First-principles data

compound	space group	method	phonon-limited resistivity at 300 K along the best direction [μΩ cm]	ratio of the highest to the lowest resistivity by direction	phonon-limited resistivity at 77 K by Ziman's formula [μΩ cm]	rise of the phonon-limited resistivity with temperature at 300 K [% per K]	Drude lifetime of the electrons at 300 K [fs]	plasma energy in PBEsol [eV]
ScMoGe	Pnma, orthorhombic	GGA-PBEsol	22.56	2.09	3.71	0.381	17.7	2.94